{"formula": "polar orthorhombic (Pca21) ZrO2 with Ti on 12.5% of the cation sites", "case": "(001) film at -2% biaxial strain, one quasi-random Zr28Ti4O64 cell, uniform polarization reversal with oxygen crossing the cation planes, through Pbcm", "xc": "PBEsol", "remark": "the same calculation in r2SCAN+rVV10 missed its lab check; real films switch at far lower fields", "intrinsic coercive field from the path's steepest slope (forward) [MV/cm]": 11.6, "intrinsic coercive field from the path's steepest slope (backward) [MV/cm]": 11.5}
{"formula": "monoclinic hafnia", "case": "Ti_{Hf}–O_{i}, charge +1, spin 1/2, about C1 symmetry, nucleus: O with 2 Hf at 2.05 to 2.07 Å and 1 Ti at 2.08 Å, 3.19 Å from the atom with the most spin", "xc": "r²SCAN on HSE06 geometries", "net spin on the atom (in its Voronoi cell) [electrons]": 0.017}
{"formula": "amorphous In-Ga-Zn oxide (In:Ga:Zn = 1:2:1)", "case": "O atom (bonded to 2 Ga and 1 Zn; 2.69 Å from the defect) at an O vacancy (charge +2; the missing O was bonded to 1 In and 2 Ga; nearest metals Ga at 2.0 Å, In at 2.4 Å, Ga at 3.0 Å, Ga at 3.1 Å and Ga at 3.2 Å)", "xc": "r²SCAN", "remark": "such values missed their lab check; a learned potential made the glass", "quadrupole coupling C_Q of ¹⁷O [MHz]": -5.00, "field-gradient asymmetry η": 0.69}
{"formula": "monolayer TaOBr2 in the NbOI2 structure", "case": "relaxed from a polar start", "xc": "PBEsol", "remark": "not checked against measurements; it has no polar well", "valence band maximum relative to the vacuum above [eV]": -5.365, "conduction band minimum relative to the vacuum above [eV]": -4.494}
{"formula": "atomic I coadsorbed with Cp on Ru(0001) (Cp preadsorbed at 1.9 per nm²)", "case": "1.59 nm² cell", "xc": "rev-vdW-DF2", "remark": "this method missed its lab check on clean surfaces", "adsorption energy (negative if bound) [eV]": -3.54}
{"formula": "decomposition of SiF3CH3* into SiF2CH3* and F* over the Mo/Si-terminated (110) facet of MoSi2 in its tetragonal phase", "xc": "harmonic transition-state theory on RPBE//rev-vdW-DF2", "remark": "DFT didn't follow the whole path; the reactant is unbound in this method, so this means little", "log10 of the forward rate constant in s⁻¹ (200 °C)": 2.4, "log10 of the forward rate constant in s⁻¹ (300 °C)": 4.2, "log10 of the forward rate constant in s⁻¹ (400 °C)": 5.4}
{"formula": "a single N adatom on monolayer 1T-SnS2", "xc": "r²SCAN+rVV10", "remark": "not checked against measurements; the adatom is metastable, as it's lower once it enters or rearranges the surface", "adsorption energy from the free atom (negative if bound) [eV]": -2.056}
{"formula": "ruthenium monosilicide", "sg": "Pm-3m, cubic", "case": "unsupported (110) film with a thickness of 1.44 nm, made, 7 atomic layers, 300 K, current along [1-10]", "xc": "PBEsol on rescaled r²SCAN geometries", "remark": "not checked against measurements", "ballistic conductance per width (Fermi level shifted by -0.2 eV) [G₀/nm]": 10.6, "ballistic conductance per width (Fermi level shifted by -0.1 eV) [G₀/nm]": 9.59, "ballistic conductance per width (Fermi level shifted by +0.1 eV) [G₀/nm]": 7.99, "ballistic conductance per width (Fermi level shifted by +0.2 eV) [G₀/nm]": 7.58}
{"formula": "[Ce(C9H6NO)(H2O)6]2+ (solvent: water)", "case": "square antiprismatic, doublet, ligand bound by 1 phenolic O and 1 ring N; ligand, in any protonation state: 8-hydroxyquinolinate", "xc": "B3LYP-D4/C-PCM with no outer waters", "O-H bond length of the most positive H [Å]": 0.970, "zero-point energy [kJ/mol]": 709.9, "coordination number of Ce": 8}
{"formula": "ZrC", "sg": "Fm-3m", "case": "Mn migration by the vacancy mechanism, on C's site, paired with a vacancy of C, rich limits set by the pure elements or spontaneous vacancies, ignoring other compounds", "xc": "PBEsol on r²SCAN geometries", "remark": "the same calculation in r2SCAN missed its lab check; a lower path may be missing; diffusion in real samples may be far faster", "activation energy of diffusion with equilibrium vacancies (Zr-rich) [eV]": 1.50, "activation energy of diffusion with equilibrium vacancies (C-rich) [eV]": 2.46}
{"formula": "near-interfacial Cl_i defect in an a-HfO2/a-InGaZn4O7 stack", "case": "3.2 Å into the amorphous InGaZn4O7 from interface 2, bonded to 3 Hf + 1 In + 1 Zn at charge +3, bonded to 2 Zn at charge -1", "xc": "HSE06", "remark": "one site in one model", "net spin moment (charge state -1) [μB]": 0.00, "length of the Cl atom's shortest bond, to Zn (charge state -1) [Å]": 2.255, "intrinsic atomic orbital (IAO) charge of the Cl atom (charge state -1) [e]": -0.63}
{"formula": "pre-reactive complex for gas-phase ligand exchange between VCl4 and Zn(C2H5)2 to form V(C2H5)Cl3 and Zn(C2H5)Cl", "case": "doublet", "xc": "ωB97X-D3(BJ)", "entropy at 298 K and 1 bar relative to the separated reactants [J/(mol K)]": -158.6, "total Hirshfeld charge on the first reactant's atoms [e]": 0.12, "net spin population on the first reactant's atoms": 1.00}